AgGeNO (space group Pmmn)
functional: r2SCAN
theoretical density: 7.471 g/cc
avg. NN distance rNN: 2.030 Å
lattice constant a: 2.904 Å
lattice parameter b: 3.860 Å
unit-cell parameter c: 8.349 Å
mean bond length between the Ag site and its 6 nearest neighbours: 2.698 Å

SnGe4 (space group C2/m)
functional: HSEsol
remark: doubtful
calculated bandgap: 0.26 eV